Simulation summary

GaP (space group F-43m), in tension along [100], other stresses relaxed by r2SCAN => d_min(Ga–P) at peak stress (neighbor pairs of the unstrained lattice) 2.57 Å, longest Ga-P distance at maximum stress among pairs that are neighbours in the undeformed lattice 2.57 Å